DFT results

Q: What does r2SCAN0+SOC give for Ba₂ZrTiO₆ (space group Fm3̄m, No. 225) ([111] axis strained uniaxially by +0.75%)?
A: The calculated smallest direct gap is 4.893 eV.

Q: What does HSE06 give for Ge₄SSeTe₂ (space group R3m, No. 160) (-1.5% isotropic strain within the (0001) plane)?
A: The calculated smallest direct gap is 1.046 eV.